First-principles data

Calculations on trigonal Ti2SSe2Te (P3m1) with DFT (LDA) yield an average DOS within approximately ±0.2 eV of the Fermi level of 0.408 states/eV per atom.
Calculations on CaN6 (Fddd) with PET-MAD-S 1.6 (machine-learned potential) yield an average volume per atom of 13.2 Å^3/atom.
Calculations on tetragonal Cs2SeI4 (I4/mmm) (biaxial ε∥ = +1.2%, (001) plane) with DFT (r2SCAN) (remark: without LO-TO splitting) yield a highest phonon wavenumber at q = 0 (without LO–TO splitting) of 137 1/cm.
With DFT-PBEsol, we obtain for tetragonal MgZnS2 (P-4m2) (biaxial ε∥ = +2%, (001) plane) (remark: without LO-TO splitting) a highest phonon wavenumber at q = 0 (without LO–TO splitting) of 348 1/cm.
Calculations on cubic Ca2ZrMnO6 (Fm-3m) with vdW-DF (remark: not the ground state) yield an electron effective mass of 0.68 m_e.
Calculations on cubic HfRuCoGa (F-43m) with HSEsol yield a polycrystalline longitudinal elastic wave velocity vl of 5.660 km/s, a speed of sound (shear waves, polycrystal) of 3.216 km/s and an elastic Debye temperature θD of 442.9 K.
Calculations on cubic MgHfIrAl (F-43m) with SevenNet-0 (machine-learned potential) yield a softest optical mode frequency at q = 0 (negative if unstable) of 62.56 1/cm.
With hybrid DFT (HSE06), we obtain for Li6NBr3 (P-3m1) (on the lattice of Li6NCl3) a calculated lowest direct bandgap of 3.758 eV.